When the Zn_Rh defect 2.3 Å beneath the Al/Rh-terminated (110) surface of RhAl is calculated with rev-vdW-DF2, the height h of Zn above the top atoms of the bare surface is -2.04 Å, the Zn off-centering distance is 0.21 Å, the distance between Zn and the closest Al atom is 2.65 Å, the distance between Zn and the closest Rh atom is 2.74 Å, the Bader charge on Zn is -0.20 e and the maximal displacement magnitude among host atoms is 0.26 Å.

When Zn substituting for one Ir atom 2.2 Å beneath the stepped Ir(211) surface is calculated with rev-vdW-DF2, the height h of Zn above the top atoms of the bare surface is -2.31 Å, the Zn off-centering distance is 0.06 Å, the distance between Zn and the closest Ir atom is 2.63 Å, the Bader charge on Zn is 0.62 e and the maximal displacement magnitude among host atoms is 0.07 Å.

When a single Zn-for-Al substitution 2.2 Å under the mixed Al–Ir termination of IrAl(110) is calculated with rev-vdW-DF2, the height h of Zn above the top atoms of the bare surface is -2.28 Å, the Zn off-centering distance is 0.03 Å, the distance between Zn and the closest Ir atom is 2.54 Å, the distance between Zn and the closest Al atom is 2.98 Å, the Bader charge on Zn is 0.52 e and the maximal displacement magnitude among host atoms is 0.03 Å.

We ran rev-vdW-DF2 on Zn in place of one Rh atom in the top plane of the Rh(111) surface and found that its height h of Zn above the top atoms of the bare surface is 0.17 Å, its Zn off-centering distance is 0.17 Å, its distance between Zn and the closest Rh atom is 2.71 Å, its Bader charge on Zn is 0.36 e and its maximal displacement magnitude among host atoms is 0.02 Å.

When a single Zn-for-Ni substitution 3.3 Å under the mixed Ni–Si termination of NiSi(010) (axes b < a < c) is calculated with rev-vdW-DF2, the height h of Zn above the top atoms of the bare surface is -3.25 Å, the Zn off-centering distance is 0.11 Å, the distance between Zn and the closest Si atom is 2.39 Å, the distance between Zn and the closest Ni atom is 2.60 Å, the Bader charge on Zn is 0.08 e and the maximal displacement magnitude among host atoms is 0.20 Å.

We ran rev-vdW-DF2 on the RuAl(100) slab with one Zn atom substituted at the Ru site 1.3 Å below its Al-terminated surface and found that its height h of Zn above the top atoms of the bare surface is -1.49 Å, its Zn off-centering distance is 0.23 Å, its distance between Zn and the closest Al atom is 2.61 Å, its distance between Zn and the closest Ru atom is 2.75 Å, its Bader charge on Zn is -0.44 e and its maximal displacement magnitude among host atoms is 0.13 Å.

We ran rev-vdW-DF2 on substitutional Zn at a site 3.9 Å below the Pd(100) surface and found that its height h of Zn above the top atoms of the bare surface is -3.89 Å, its Zn off-centering distance is 0.00 Å, its distance between Zn and the closest Pd atom is 2.73 Å, its Bader charge on Zn is 0.54 e and its maximal displacement magnitude among host atoms is 0.04 Å.